{"compound": "CaPt3Al2", "space_group": "P6/mmm", "method": "GGA-PBE", "ρ [g cm⁻³]": 10.43, "decomposition energy (negative if stable) [meV/atom]": -22, "cohesive energy [eV per atom]": 5.26, "density of states at the Fermi energy [per eV per atom]": 0.22}
{"compound": "Zn4In3N5F2", "space_group": "I-4m2, #119", "method": "HSE", "computed band gap [eV]": 1.43}